dissociation of SiClN(C(CH3)(NCH(CH3)2))(CH(CH3)2)* into SiN(C(CH3)(NCH(CH3)2))(CH(CH3)2)* and Cl* on Co/Si-terminated CoSi2(110) by RPBE//rev-vdW-DF2 (remark: an earlier saddle may be higher; no saddle was found on the path) -> proposed-path barrier height above the adsorbed initial state 0.21 eV
the reaction Al(CH3)2(Cp)* → Al(CH3)2* + (Cp)* on Al-terminated NiAl(100) by RPBE//rev-vdW-DF2 (remark: an adsorbate's ring lies on the surface, and has nearly left its metal; no saddle was found on the path) -> proposed-path barrier height above the adsorbed initial state 0.05 eV